Q: What does HSE06 ΔSCF on r2SCAN+rVV10 geometries give for a Si atom (in SiH3; bonded to 3 H, and to O of the surface) of the adsorbed product of the step O-H* + SiH3(NiPr2) → O-SiH3* + HNiPr2 on α-quartz SiO₂(101̄0) with 7.6 vicinal silanols per nm² (adsorption density 0.76 nm⁻²) (remark: its lab check passed, but had no case like this; the product may have lower forms)?
A: The Si 2p3/2 binding energy (referenced to the vacuum level of the adsorbate-free surface, calibrated to one measured line) is 107.43 eV and the Si 2p3/2 binding energy shift relative to the substrate peak is -1.40 eV.